First-principles data

According to DFT-PBEsol, InGaAlSb3 (space group Cm) (started as Cm (form 1)) has a unit-cell edge length a of 7.669 Å, a cell length b of 13.29 Å, a c-axis lattice parameter of 7.673 Å, a mass per unit volume of 5.191 g/cc, an average nearest-neighbor distance ⟨d_NN⟩ of 2.680 Å and a cell angle beta (conventional cell) of 109.3 degrees.
At the DFT-PBEsol level, a sheet of InI shows a unit-cell edge length a of 4.767 Å, an average nearest-neighbor distance ⟨d_NN⟩ of 3.165 Å, a separation of the outermost nuclei along the surface normal of 3.478 Å, a shortest In nearest-neighbour distance of 3.165 Å and a distance from In to its farthest first-shell neighbor of 3.385 Å.
At the DFT (LDA) level, CuCoPtNi (space group Pmmm) (-0.75% biaxial strain in the (100) plane) shows a unit-cell edge length a of 3.595 Å, a cell length b of 3.565 Å, a c-axis lattice parameter of 3.587 Å, a mass per unit volume of 13.59 g/cc, an average nearest-neighbor distance ⟨d_NN⟩ of 2.529 Å and a shortest Ni nearest-neighbour distance of 2.529 Å.
At the DFT-PBE level, monoclinic InAlO3 (space group #9) (-1.5% [010] uniaxial strain) shows a unit-cell edge length a of 9.958 Å, a cell length b of 6.043 Å, a c-axis lattice parameter of 5.462 Å, a mass per unit volume of 4.095 g/cc, an average nearest-neighbor distance ⟨d_NN⟩ of 1.838 Å and a shortest In nearest-neighbour distance of 2.098 Å.
According to rev-vdW-DF2, monoclinic Zn3GeO4 (space group #8) has a unit-cell edge length a of 5.614 Å, a cell length b of 5.474 Å, a c-axis lattice parameter of 6.988 Å, a mass per unit volume of 5.274 g/cc, an average nearest-neighbor distance ⟨d_NN⟩ of 1.943 Å and a cell angle beta (conventional cell) of 102.7 degrees.
At the DFT-PBE level, orthorhombic Fe4PtNi3 (space group #65) shows a unit-cell edge length a of 5.133 Å, a cell length b of 7.308 Å, a c-axis lattice parameter of 5.140 Å, a mass per unit volume of 10.24 g/cc, an average nearest-neighbor distance ⟨d_NN⟩ of 2.522 Å and a shortest Pt nearest-neighbour distance of 2.566 Å.
At the PBE+U level, monoclinic Cs2LiFe3F12 (space group #12) shows a unit-cell edge length a of 12.78 Å, a cell length b of 7.492 Å, a c-axis lattice parameter of 7.406 Å and a cell angle beta (conventional cell) of 124.5 degrees.
According to DFT-PBE, tetragonal YScInN3 (space group #107) has a unit-cell edge length a of 3.343 Å, a c-axis lattice parameter of 14.17 Å, a mass per unit volume of 6.096 g/cc and an average nearest-neighbor distance ⟨d_NN⟩ of 2.274 Å.